{"compound": "H-terminated Si₀.₅Ge₀.₅(100)-(2×1) with one H per dimer atom", "system": "etch step Cl2(g) → Cl (on a further Ge) + Cl (on a further Si), with the surface's Si-Ge parted (the first reaction of Cl2 near the Ge-Si back bond of (*Ge)(*Si)(*SiH)GeH), at a site with one Ge that starts bonded to H at 1.54, Si at 2.40, Si at 2.46 and Ge at 2.44 Å, 1.22 nm² cell", "method": "transition-state theory on rev-vdW-DF2//r2SCAN+rVV10", "remark": "r2SCAN+rVV10 missed its lab check on barriers; another bond may react more easily; one random arrangement of the alloy", "log₁₀[r(1 Torr, 25 °C)/s⁻¹] for reaction from the gas phase (r per free site)": 3.0, "log₁₀[r(1 Torr, 250 °C)/s⁻¹] for reaction from the gas phase (r per free site)": 2.7, "log₁₀[r(1 Torr, 600 °C)/s⁻¹] for reaction from the gas phase (r per free site)": 2.7, "log₁₀ of the surface reaction rate constant k (s⁻¹) from the adsorbed state at 25 °C": 7.4, "log₁₀ of the surface reaction rate constant k (s⁻¹) from the adsorbed state at 250 °C": 9.4, "log₁₀ of the surface reaction rate constant k (s⁻¹) from the adsorbed state at 600 °C": 10.4}
{"compound": "α-quartz SiO2(10-10) with 7.6 vicinal silanols per nm²", "system": "reaction O-H* + WF6 → O-WF5* + HF (first ligand exchange), 1.31 nm² cell", "method": "transition-state theory on RPBE//r2SCAN+rVV10", "remark": "r2SCAN+rVV10 missed its lab check on barriers", "log10 of the gas-surface reaction rate in s⁻¹ per free site at a reactant gas pressure of 1 Torr and 100 °C": -20.1, "log10 of the gas-surface reaction rate in s⁻¹ per free site at a reactant gas pressure of 1 Torr and 200 °C": -15.8, "log10 of the gas-surface reaction rate in s⁻¹ per free site at a reactant gas pressure of 1 Torr and 300 °C": -13.0, "log10 of the gas-surface reaction rate in s⁻¹ per free site at a reactant gas pressure of 1 Torr and 400 °C": -10.9}
{"compound": "Cl-covered Ge(110)", "system": "reaction GeCl2(g) + Cl* → GeCl3* (insertion in a surface bond) at a surface Ge atom, 1.36 nm² cell", "method": "transition-state theory on ωB97M-V//r2SCAN+rVV10", "remark": "not checked against measurements; includes the strain of a crowded layer", "log10 of the gas-surface reaction rate in s⁻¹ per free site at a reactant gas pressure of 1 Torr and 300 °C": -7.9, "log10 of the gas-surface reaction rate in s⁻¹ per free site at a reactant gas pressure of 1 Torr and 400 °C": -6.7, "log10 of the gas-surface reaction rate in s⁻¹ per free site at a reactant gas pressure of 1 Torr and 500 °C": -5.7, "log10 k (s⁻¹) for barrier crossing from the adsorbed state, 300 °C": -0.6, "log10 k (s⁻¹) for barrier crossing from the adsorbed state, 400 °C": 1.2, "log10 k (s⁻¹) for barrier crossing from the adsorbed state, 500 °C": 2.5}
{"compound": "clean (110) facet of GaAs", "system": "etch step *Ga + *AsH2 + HCl(g) → *Ga-Cl + AsH3(g) (HCl turning AsH2 into AsH3; once the site has reacted with 2 HCl), 1.35 nm² surface cell", "method": "transition-state theory on r2SCAN+rVV10", "remark": "not checked against measurements; a lower path may exist; the products lie above the transition state", "log₁₀[r(1 Torr, 25 °C)/s⁻¹] for reaction from the gas phase (r per free site)": 0.2, "log₁₀[r(1 Torr, 250 °C)/s⁻¹] for reaction from the gas phase (r per free site)": 1.4, "log₁₀[r(1 Torr, 600 °C)/s⁻¹] for reaction from the gas phase (r per free site)": 2.2, "log₁₀ of the surface reaction rate constant k (s⁻¹) from the adsorbed state at 25 °C": 1.3, "log₁₀ of the surface reaction rate constant k (s⁻¹) from the adsorbed state at 250 °C": 6.3, "log₁₀ of the surface reaction rate constant k (s⁻¹) from the adsorbed state at 600 °C": 9.0}